Q: What does RPBE give for In at the [001] Σ13 (510) symmetric tilt grain boundary in fcc Cu (one solute per 0.98 nm² of boundary area) (remark: the same calculation in r2SCAN missed its lab check)?
A: The solute binding energy at the most stable site relative to a substitutional site in bulk Cu, negative if bound is -1.02 eV.